The reaction Ru(dmbd)(CO)3 → Ru(dmbd)(CO)2* + CO* (Ru(dmbd)(CO)3 = tricarbonyl(2,3-dimethylbutadiene)ruthenium) at a full inhibitor layer of acetylacetone (enol) (bound by Hacac → C5H7O2* + ½ H2; 3.4 per nm²) on bare TiN(100) (1.78 nm² cell, gas at 10 Pa) was studied in transition-state theory on rev-vdW-DF2//r2SCAN+rVV10 (remark: not checked against measurements; from a constrained structure, not a true saddle; its electronic state is in doubt; the final products' energy is unknown; with estimated vibrations), where its log10(net TOF / s⁻¹) at 150 °C, without competing reactions equals -46.2, its log10(net TOF / s⁻¹) at 250 °C, without competing reactions equals -37.9 and its log10(net TOF / s⁻¹) at 350 °C, without competing reactions equals -32.2.